First-principles data

Pd3RuPt2Si3 (space group Amm2) was studied in vdW-DF-C09 (remark: doubtful: it includes the strain energy of another functional's geometry), where its formation energy referenced to the P-62m phases of PdRuSi and PdPtSi equals -7.368 meV atom⁻¹.
Within MACE-MPA-0 (machine-learned potential), a neutral vacant oxygen site (next to 2 Zr) in ordered Hf0.5Zr0.5O2 (space group P-4m2) (under -1% of biaxial strain in the (001) plane, 24-atom cell, from the pure elements) is found to have an E_form of 5.52 eV.
Within r²SCAN+rVV10, scandium on the tungsten site in a sheet of WTe2 (1 in 12) (remark: doubtful) is found to have an E_vac − E_VBM of 4.85 eV.
Within r²SCAN, α-Fe2O3 (space group R-3c) is found to have a lattice parameter a of 5.093 Å and a unit cell dimension c of 13.77 Å. As measured, it has a = 5.035, c = 13.749 Å (α, 298 K).
Within GGA-PBEsol, a 2D slab of Zr2Hf2SeS3Te4 is found to have a WF of 4.98 eV.
A neutral Te vacancy in Zn4SSeTe2 (space group Amm2) (32-atom cell) was studied in GGA-PBE, where its average outward movement of the atoms coordinating the defect site equals -0.311 Å and its maximum change in position of a host atom equals 1.552 Å.
Within PBE+D3(BJ), a neutral Li vacancy (next to 4 Li and 4 Sn) in Li5Sn2 (space group R-3m) (28-atom cell) is found to have a N(E) within ~0.4 eV of EF of 0.180 states/eV per atom.
Within GGA-PBE, the (010) surface of HfTiNbN3 (space group Imm2) (6.5 Å film) (remark: doubtful) is found to have a N(E) within ~0.2 eV of EF of 0.349 states/eV per atom.
Within GGA-PBEsol, the B20 CoSi(001) surface (space group P2_13) (8.9 Å film) (remark: doubtful: it includes the strain energy of another functional's geometry) is found to have an E_surf of 2.27 J m-2.
Within GGA-PBE, the HfAlN2F(11-20) surface (space group P-6m2) (11.6 Å film) is found to have an E_vac − E_VBM of 4.05 eV.
Aluminum on the silicon site in ordered Ge0.75Si0.25 (space group R-3m) (1 in 8) was studied in GGA-PBE, where its substitution energy equals 0.38 eV.
Ca4PAsI2 (space group C2/m) was studied in PBE+D3(BJ), where its theoretical VBM–CBM gap equals 1.68 eV.
Within HSE, AlScGa2P4 (space group I2_12_12_1) is found to have a theoretical VBM–CBM gap of 2.11 eV.
the ZnNiLa(10-10) surface (space group P-62m) (12.3 Å film) was studied in r²SCAN+rVV10 (remark: doubtful: it includes the strain energy of another functional's geometry), where its E_surf equals 1.42 J m-2.
Within PBE+D3(BJ), Bi2SSeTe (space group R3m) is found to have a lattice parameter a of 4.167 Å, a unit cell dimension c of 28.55 Å, a crystallographic density Dx of 7.619 g/cc, a mean NN distance of 2.946 Å and an average spacing between adjacent layers of 9.515 Å.
Within r²SCAN, the PtIr3(0001) surface (space group P6_3/mmc) (4.5 Å film) (remark: doubtful: it includes the strain energy of another functional's geometry) is found to have an E_surf of 1.89 J m-2.
Within GGA-PBE, PtAg3 (space group Pm-3m) is found to have a bulk modulus B of 115 GPa.
Within GGA-PBEsol, a 2D slab of Ga2Al4Se5S is found to have an E_vac − E_VBM of 5.96 eV.
Within r²SCAN, nitrogen on the oxygen site in CuO (space group P4_2/mmc) (25% N) is found to have a N(E) within ~0.4 eV of EF of 0.441 states/eV per atom.
ordered Ga0.4Al0.6Sb (space group C2) was studied in GGA-PBEsol, where its E_f equals -0.12 eV/atom.
ordered Mg0.2Zn0.8S (space group I-4) was studied in GGA-PBEsol, where its bulk modulus B equals 74 GPa.
Within PET-OMAD-S (machine-learned potential), ordered Sn0.5Ge0.25Si0.25 (space group P3m1) is found to have a bulk modulus B of 53 GPa.
A neutral vacant barium site in C15 Laves phase Rh2Ba (24-atom cell, Ba-rich) was studied in r²SCAN (remark: doubtful), where its E_form equals 2.66 eV.
Within SevenNet-l3i5 (machine-learned potential), Rh3Ni2Y (space group Cmmm) (remark: doubtful: the cell and its end members may not have kept one structure) is found to have a formation energy referenced to the P6/mmm phases of YNi5 and YRh5 of -6.728 meV atom⁻¹.
Within GGA-PBEsol, a thin film exposing the (110) face of AlNi (about 14 Å thick, with Fe for the outermost Al) is found to have a WF of 4.81 eV.
Nb2SC MAX phase was studied in TPSS, where its N(E) within ~0.4 eV of EF equals 0.430 states/eV per atom.
Within GGA-PBEsol, a (111) film of AuIn2 (about 11 Å thick, with Si for the outermost In) is found to have a theoretical VBM–CBM gap of 0.00 eV.
Within PET-MAD-S 1.6 (machine-learned potential), InGa2PSb2 (space group P3m1) is found to have a mean atomic volume of 27.9 Å3/atom.
the AlAs(001) surface (space group Pa-3) (7.0 Å film) was studied in LDA, where its theoretical VBM–CBM gap equals 1.66 eV. In experiments on bulk AlAs (phase not stated), the band gap is 2.2 eV (at 0 or 4 K).
Within optB88-vdW, a neutral vacant sulfur site in TiSeS (space group P-3m1) (24-atom cell) (remark: doubtful) is found to have a N(E) within ~0.4 eV of EF of 0.485 states/eV per atom.
Within MACE-MPA-0 (machine-learned potential), the (101) surface of Ba2Mg (space group I4/mcm) (5.6 Å film) is found to have an E_surf of 0.27 J m-2.
The (010) surface of ScGaN2 (space group Pmmn) (4.5 Å film) was studied in revTPSS, where its theoretical VBM–CBM gap equals 1.88 eV.